Calculated properties

1. bare Ru(0001), reaction [C6H5S]* + HfCp(NMe2)3 → NMe2* + [C6H5S]Hf(C5H5)(NMe2)2* (HfCp(NMe2)3 = (cyclopentadienyl)tris(dimethylamido)hafnium) at a full inhibitor layer of benzenethiol (bound by PhSH → C6H5S* + ½ H2; 1.9 per nm²), 1.57 nm² cell: r2SCAN+rVV10 (remark: an unconfirmed saddle) q_Bader of the reacting Ru atom at the transition state 0.10 e, q_Bader of the reacting S atom at the transition state -0.40 e, q_Bader of the reacting Hf atom at the transition state 2.32 e, q_Bader of the reacting N atom at the transition state -1.14 e
2. bare Ta(110) surface, reaction Ru(EtCp)2 → Ru(EtCp)* + EtCp* (Ru(EtCp)2 = bis(ethylcyclopentadienyl)ruthenium), surface cell area 1.23 nm²: r2SCAN+rVV10 q_Bader of the reacting Ru atom at the transition state -0.34 e
3. amorphous Si3N4 with 4.3 NH2 and 4.3 NH per nm², carrying the product of N-H* + Ru(acac)2(CO)2 → N-Ru(acac)(CO)2* + Hacac, reaction Ru(acac)(CO)2* + H2 → RuH(CO)2* + Hacac, surface cell area 2.33 nm²: r2SCAN+rVV10 (remark: one patch of a glass that a learned potential made; the precursor's own reaction is doubtful; the slab has a lower form) q_Bader of the reacting Ru atom at the transition state 1.17 e
4. disordered RuO2 layer on Ru(0001), with 3.8 OH per nm² (a model of ruthenium's native oxide), carrying the product of WF6 → WF5* + F* (with further changes of bonds), reaction WF5* + H2 → WHF4* + HF, surface cell area 1.57 nm²: r2SCAN+rVV10 (remark: one patch of a glass that a learned potential made; the precursor's own reaction is doubtful) q_Bader of the reacting Ru atom at the transition state 1.25 e, q_Bader of the reacting W atom at the transition state 3.13 e, q_Bader of the reacting F atom at the transition state -0.66 e
5. bare Ir(111), reaction Ru(EtCp)2 → Ru(EtCp)* + EtCp* (Ru(EtCp)2 = bis(ethylcyclopentadienyl)ruthenium) at a full inhibitor layer of (dimethylamino)trimethylsilane (bound by SiMe3(NMe2) → SiC5H14N* + ½ H2; 1.9 per nm²), 1.59 nm² cell: r2SCAN+rVV10 (remark: the inhibitors move aside, over an unknown barrier) q_Bader of the reacting Ru atom at the transition state 0.56 e
6. AlN(0001), with NH2 on three in four of the top Al atoms and NH3 on the rest, carrying the product of RuCpEt(CO)2 → Ru(C5H5)Et(CO)* + CO, reaction Ru(C5H5)Et(CO)* + H2 → RuH(C5H5)(CO)* + C2H6, 1.00 nm² cell: r2SCAN+rVV10 (remark: the polar slab has an unscreened field; the precursor's own reaction is doubtful) q_Bader of the reacting Ru atom at the transition state 0.70 e, q_Bader of the reacting C atom at the transition state -0.11 e
7. bare Co(0001) surface, reaction Ru(chd)(CO)3 → Ru(chd)(CO)2* + CO* (Ru(chd)(CO)3 = tricarbonyl(1,3-cyclohexadiene)ruthenium), surface cell area 0.84 nm²: r2SCAN+rVV10 (remark: a structure isn't fully relaxed) q_Bader of the reacting Ru atom at the transition state 0.61 e, q_Bader of the reacting C atom at the transition state 0.55 e
8. rutile SnO2(110) terminated by 4.7 terminal and 4.7 bridging OH groups per nm², reaction O-H* + RuO4 → O-RuO3(OH)*, surface cell area 1.29 nm²: r2SCAN+rVV10 (remark: sensitive to the slab's thickness) q_Bader of the reacting Ru atom at the transition state 2.48 e
9. bare Mo(110) surface, reaction Ru(cymene)(chd) → Ru(chd)* + cymene* (Ru(cymene)(chd) = (1,3-cyclohexadiene)(p-cymene)ruthenium), surface cell area 1.12 nm²: r2SCAN+rVV10 (remark: crowded by its periodic images) q_Bader of the reacting Ru atom at the transition state -0.08 e
10. amorphous WO3 with 4.1 OH per nm² (a model of tungsten's native oxide), carrying the product of O-H* + Ru(EtCp)(NC4H4) → O-Ru(EtCp)* + pyrrole, reaction Ru(EtCp)* + H2 → RuH* + EtCpH, surface cell area 1.46 nm²: r2SCAN+rVV10 (remark: one patch of a glass that a learned potential made; the reference surface relaxed to a lower form) q_Bader of the reacting Ru atom at the transition state 0.93 e
11. hydroxylated monoclinic ZrO2(-111), with 4.5 bridging OH per nm², carrying the product of Ru(dmbd)(CO)3 → Ru(dmbd)(CO)2* + CO, reaction Ru(dmbd)(CO)2* + H2 → Ru(dmbd)(CO)(H2)* + CO, surface cell area 1.33 nm²: r2SCAN+rVV10 q_Bader of the reacting Ru atom at the transition state 0.81 e, q_Bader of the reacting C atom at the transition state 0.97 e
12. bare Cu(110) surface, reaction Ru(tmm)(CO)3 → Ru(CO)3* + tmm* (Ru(tmm)(CO)3 = tricarbonyl(trimethylenemethane)ruthenium) at a full inhibitor layer of (dimethylamino)trimethylsilane (bound by SiMe3(NMe2) → SiC5H14N* + ½ H2; 1.9 per nm²), surface cell area 1.08 nm²: r2SCAN+rVV10 (remark: a surface atom is drawn up, over an unknown barrier; the inhibitors move aside, over an unknown barrier) q_Bader of the reacting Ru atom at the transition state 0.49 e